Computed values

With ωB97M-V//ωB97X-D3(BJ), we obtain for the gas-phase ligand exchange CuI + SiCl4 → CuCl + SiCl3I an Eckart tunnelling correction κ for the highest-energy TS at 100 °C of 1, an Eckart tunnelling correction κ for the highest-energy TS at 200 °C of 1, an Eckart tunnelling correction κ for the highest-energy TS at 300 °C of 1 and an Eckart tunnelling correction κ for the highest-energy TS at 400 °C of 1.